DFT results

crystal & space group & theory & static refractive index n(0) & electronic dielectric constant & refractive index at 589 nm & long-wavelength Δn & birefringence value (Δn) at λ = 589 nm & absorption threshold for vertical transitions at α = 1 μm⁻¹ [eV] \\
\hline
H1 I1 Se1 Zr1 & R3m & r2SCAN+rVV10 shifted to the HSE06 gap & 2.87 & 8.21 & 3.18 & 0.158 & 0.241 & 2.63 \\
Cs2 K3 O6 Os1 & C2/m & r2SCAN shifted to the HSE06 gap & 2.15 & 4.64 & 1.98 & 0.275 & 0.500 & 1.46 \\